At the optB88-vdW on rev-vdW-DF2 geometries level, an ordered monolayer of the thiol C11H24OS (R-SH → RS* + ½ H2, R = 11-hydroxyundecyl) on adsorbate-free Cu(100) surface (4.51 molecules per nm², 2 per cell) (remark: not checked against measurements; noisy by about 0.05 eV) shows a substrate workfunction (WF) before SAM deposition of 4.85 eV.

At the rev-vdW-DF2 level, an ordered monolayer of the thiol C2H6S (R-SH → RS* + ½ H2, R = ethyl) on adsorbate-free Ag(111) surface (4.63 molecules per nm², 1 per cell) (remark: not checked against measurements) shows a substrate workfunction (WF) before SAM deposition of 4.77 eV.

At the optB88-vdW on rev-vdW-DF2 geometries level, an ordered monolayer of the phosphonic acid C12H27O3P (R-PO(OH)2 → RPO3* + H2, R = dodecyl) on pristine (100) face of TiN (4.48 molecules per nm², 2 per cell) (remark: not checked against measurements; noisy by about 0.05 eV) shows a substrate workfunction (WF) before SAM deposition of 3.19 eV.

According to optB88-vdW on rev-vdW-DF2 geometries, an ordered monolayer of the carboxylic acid C9H18O2 (R-COOH → RCOO* + ½ H2, R = octyl) on adsorbate-free Ta(110) surface (3.72 molecules per nm², 2 per cell) (remark: not checked against measurements; noisy by about 0.05 eV) has a substrate workfunction (WF) before SAM deposition of 4.99 eV.

According to optB88-vdW on rev-vdW-DF2 geometries, an ordered monolayer of the carboxylic acid C13H23F3O2 (R-COOH → RCOO* + ½ H2, R = 12,12,12-trifluorododecyl) on adsorbate-free Mo(110) surface (3.58 molecules per nm², 1 per cell) (remark: not checked against measurements; noisy by about 0.05 eV) has a substrate workfunction (WF) before SAM deposition of 4.85 eV.

According to rev-vdW-DF2, an ordered monolayer of the thiol C18H38S (R-SH → RS* + ½ H2, R = octadecyl) on adsorbate-free Au(111) surface (3.92 molecules per nm², 2 per cell) (remark: not checked against measurements; without the herringbone reconstruction) has a substrate workfunction (WF) before SAM deposition of 5.49 eV.

According to optB88-vdW on rev-vdW-DF2 geometries, an ordered monolayer of the phosphonic acid C6H7O3P (R-PO(OH)2 → RPO3* + H2, R = phenyl) on adsorbate-free W(110) surface (4.04 molecules per nm², 2 per cell) (remark: not checked against measurements; noisy by about 0.05 eV) has a substrate workfunction (WF) before SAM deposition of 5.07 eV.

According to optB88-vdW on rev-vdW-DF2 geometries, an ordered monolayer of the thiol C10H5F17S (R-SH → RS* + ½ H2, R = 1H,1H,2H,2H-perfluorodecyl) on adsorbate-free Ru(0001) surface (3.17 molecules per nm², 2 per cell) (remark: not checked against measurements; noisy by about 0.05 eV) has a substrate workfunction (WF) before SAM deposition of 5.32 eV.

According to optB88-vdW on rev-vdW-DF2 geometries, an ordered monolayer of the alcohol C8H18O (R-OH → RO* + ½ H2, R = octyl) on adsorbate-free Co(0001) surface (4.76 molecules per nm², 1 per cell) (remark: not checked against measurements; noisy by about 0.05 eV) has a substrate workfunction (WF) before SAM deposition of 5.23 eV.